DFT results

When IrCuAl6 (P-6m2) (at 5 GPa) is calculated with r²SCAN, the mean atomic volume is 14.7 Å³ per atom.